Calculations on La₂O₈Si₂Sr in R3̄m with r2SCAN yield a volumetric mass density of 5.47 g/cm³, a formation energy ΔEcp relative to the most competing phases of 55 meV atom⁻¹ and an atomisation energy per atom of 6.66 eV per atom.
With HSE06, we obtain for ordered MgHf₀.₅Ti₀.₅N₂ in R3̄m a mean atomic volume of 10.5 Å^3/atom.
Calculations on lanthanum orthoniobate (LaNbO₄) in I4₁/amd with PBE yield a formation energy per atom of -3.12 eV per atom.
With r2SCAN+rVV10, we obtain for FLiMo₂S₄ in R3m a formation energy per atom of -1.51 eV per atom.
Calculations on CaO₆Ti₂Y in Imm2 with r2SCAN yield a volumetric mass density of 4.69 g/cm³, a formation energy ΔEcp relative to the most competing phases of 35 meV atom⁻¹, an atomisation energy per atom of 6.74 eV per atom and a D(EF) of 0.26 per eV per atom.
With r2SCAN, we obtain for ordered Cs₁.₅Na₀.₅PdH₂ in Cmcm (gap: HSE06, wavelength: 589, thickness: 500) a computed Kane energy parameter of the lowest vertical band-to-band transition of 0.00 eV.
With PBE, we obtain for Mg₃Tm in R3̄m a compression modulus of 41 GPa.
With DD-r2SCANH with spin-orbit coupling, we obtain for Na5InO4 in Pmmn a computed E_gap of 5.04 eV.
Calculations on K2BaTiS4 in I-42m with r2SCAN+rVV10 (remark: the crystal is unstable) yield a reaction energy for loss of solid sulfur of 0.46 eV per S atom.
Calculations on Cu3BrCl2 in I-4m2 with r2SCAN+rVV10 yield a volumetric mass density of 4.74 g/cm³, a formation energy ΔEcp relative to the most competing phases of 21 meV atom⁻¹ and an atomisation energy per atom of 3.23 eV per atom.
Calculations on B₆CuS₂Si in C2/m with r2SCAN+rVV10 yield a formation energy per atom of -0.18 eV per atom.
Calculations on Cl₂F₄IrK in P4₂/mcm with r2SCAN yield a mean atomic volume of 20.7 Å^3/atom.
Calculations on BaSb₂ in P2₁/m with r2SCAN+rVV10 yield a volumetric mass density of 5.97 g/cm³, a formation energy ΔEcp relative to the most competing phases of -8 meV atom⁻¹, an atomisation energy per atom of 3.51 eV per atom and a D(EF) of 0.09 per eV per atom.
With r2SCAN, we obtain for O₄PdZn₂ in Imma a volumetric mass density of 6.50 g/cm³ and an atomisation energy per atom of 3.79 eV per atom.
With r2SCAN+U, we obtain for FeO₃V in R3c a mean atomic volume of 10.2 Å^3/atom.
With r2SCAN, we obtain for GdRu6P4 in P-6m2 a net magnetization of 0.00 μ_B/atom.